Computed values

| compound | space group | system | functional | remark | result |
|---|---|---|---|---|---|
| ScZn<sub>2</sub>SbO<sub>6</sub> | R3 | neutral V<sub>Zn</sub> (site 2 of 2), 40 atoms per supercell | RS-DDH | doubtful: the k-mesh, or the interpolation on it, may be too coarse | computed gap between filled and empty levels 0.719 eV |
| strontium copper fluoride Sr<sub>2</sub>CuF<sub>6</sub> | Cmce | Al<sub>Cu</sub>, substituted fraction x = 1/4 | DD-RSH-CAM | - | computed gap between filled and empty levels 7.021 eV; net spin moment of the cell 2 μB; largest spin moment on one atom 0.921 μB |
| Ge8S3Se4Te | Pm | neutral Ge vacancy (site 4 of 8), 32-atom cell | B3LYP | - | computed gap between filled and empty levels 0.994 eV |
| rhombohedral aluminum fluoride | - | O<sub>F</sub>, substituted fraction x = 1/24 | GW (G₀W₀@r2SCAN) | - | computed gap between filled and empty levels 6.503 eV |
| wolframite indium tantalate | - | Si<sub>O</sub> (next to 1 In and 2 Ta), substituted fraction x = 1/16 | GW (G₀W₀@r2SCAN) | - | computed gap between filled and empty levels 2.383 eV |
| hexagonal gallium telluride | P6<sub>3</sub>/mmc | Be<sub>Ga</sub>, 6.25% Be-doped | HSE06+D3(BJ) | - | computed gap between filled and empty levels 0.000 eV |
| indium aluminum antimonide In<sub>5</sub>Al<sub>2</sub>Sb<sub>7</sub> | P1 | Pb<sub>In</sub> (site 1 of 3), substituted fraction x = 1/10 | r2SCAN+rVV10+SOC | - | computed gap between filled and empty levels 0.000 eV |
| In2Ga3PSb4 | Cm | Se substituting for Sb (next to 1 Ga and 3 In), 1 in 12 | HSE06 | - | computed gap between filled and empty levels 0.000 eV |
| vanadium titanium oxide V<sub>2</sub>Ti<sub>2</sub>O<sub>7</sub> | C2/m | Al<sub>Ti</sub>, substituted fraction x = 1/6 | r2SCAN0 | doubtful: the k-mesh, or the interpolation on it, may be too coarse | computed gap between filled and empty levels 0.816 eV |
| In3GaS4 | P2/m | As substituting for S (site 1 of 4), 1 in 16 | PBEsol | doubtful: it relaxed to a cell whose proportions differ from the given one's by over 8% | computed gap between filled and empty levels 0.000 eV |
| Ga<sub>7</sub>P<sub>3</sub>Sb<sub>4</sub> | Cm | Cd<sub>Ga</sub> (site 1 of 7), substituted fraction x = 1/21 | HSE06 | - | computed gap between filled and empty levels 0.000 eV |
| silicon diselenide (SiSe<sub>2</sub>) | P2<sub>1</sub>/c | Bi<sub>Se</sub> (site 2 of 4), substituted fraction x = 1/16 | TASK | - | computed gap between filled and empty levels 1.476 eV |
| HfPt<sub>2</sub>Se<sub>3</sub>Te<sub>3</sub> | Cm | Cl<sub>Te</sub> (site 3 of 3), substituted fraction x = 1/12 | HSE06+D3(BJ) | - | computed gap between filled and empty levels 0.000 eV; computed widest gap near the Fermi level 0.274 eV |
| La2W2O9 | P-1 | Ag substituting for W (5-fold site), 1 in 4 | PBEsol | - | computed gap between filled and empty levels 0.111 eV |
| Al<sub>3</sub>P<sub>2</sub>Sb | P-4m2 | neutral Sb<sub>Al</sub> (site 4 of 4), 48 atoms per supercell | LDA | - | computed gap between filled and empty levels 0.000 eV |
| Ge7Si3 | I-4m2 | In substituting for Ge (site 3 of 4), 1 in 21 | HSE06 | - | computed gap between filled and empty levels 0.000 eV |